Calculated properties

When ordered ScTe0.5Se0.375S0.125 in R-3m is calculated with r²SCAN, the Fermi-level density of states is 0.43 per eV per atom.
When C6H8CaO7 in C2/m is calculated with r2SCAN+rVV10, the H–O nearest-neighbor distance is 0.97 angstrom, the H–C nearest-neighbor distance is 1.08 angstrom, the C–O nearest-neighbor distance is 1.26 angstrom and the Ca–O nearest-neighbor distance is 2.36 angstrom.